{"compound": "AuAgBa2Sb2", "space_group": "P-6m2", "method": "r²SCAN", "mean atomic volume [Å³/atom]": 31.6}
{"compound": "La3Te2S", "space_group": "P-3m1", "system": "external pressure of 2 GPa", "method": "SCAN+rVV10", "mean atomic volume [Å³/atom]": 29.8}
{"compound": "TaNa7O6", "space_group": "R3", "method": "optB88-vdW", "ΔE_f [eV per atom]": -2.07}
{"compound": "W3TaTi2", "space_group": "Cmmm", "method": "PET-OMAD-S (machine-learned potential)", "ΔE_f [eV per atom]": 0.03}
{"compound": "AlCu2Mn Heusler alloy", "space_group": "Fm-3m", "method": "vdW-DF-C09", "density of states within about 0.2 eV of the Fermi energy [states/eV per atom]": 0.340, "Fermi-surface average of v_F [10⁵ m/s]": 7.346, "spin polarization P close to the Fermi level [%]": -1.27, "largest atomic spin magnetic moment [μB]": 3.248, "experiment": "ordered moment 4 μB (Heusler, for Mn)"}
{"compound": "MoTaCN", "space_group": "Imm2", "method": "r2SCAN+rVV10", "density of states within about 0.2 eV of the Fermi energy [states/eV per atom]": 0.046}
{"compound": "InZnTiHf", "space_group": "P4mm", "system": "-1.2% isotropic strain within the (001) plane", "method": "LDA", "mean atomic volume [Å³/atom]": 17.0}
{"compound": "NaRb2CsF4", "space_group": "Imm2", "method": "GGA-PBEsol", "lowest zone-center optical phonon frequency (negative if imaginary) [1/cm]": 16.43, "mean high-frequency relative permittivity": 2.184, "direction-averaged n(0)": 1.478}
{"compound": "open-framework Si (Si24)", "system": "+0.5% isotropic strain within the (010) plane", "method": "SevenNet-0 (machine-learned potential)", "lowest zone-center optical phonon frequency (negative if imaginary) [1/cm]": 53.74}
{"compound": "TiAg2BeSe4", "space_group": "I-4", "method": "r²SCAN", "static dielectric constant ε_0": 12.0}
{"compound": "AuBa2P", "space_group": "Fm-3m", "method": "vdW-DF2", "elastic modulus C44 [GPa]": 11.54, "Voigt-Reuss-Hill Poisson ratio ν_VRH": 0.288, "longitudinal sound speed in the polycrystalline material [km s⁻¹]": 3.080, "polycrystalline transverse sound velocity [km s⁻¹]": 1.681, "Debye temperature derived from elastic moduli [K]": 173.0}
{"compound": "AlGaAg2S4", "space_group": "I-4", "method": "r²SCAN", "mass per unit volume [g/cc]": 4.281, "mean nearest-neighbour distance [Å]": 2.339, "a-axis lattice constant [Å]": 5.745, "c-axis lattice parameter [Å]": 10.36, "average nearest-neighbor distance at the 2-coordinate S site [Å]": 2.273}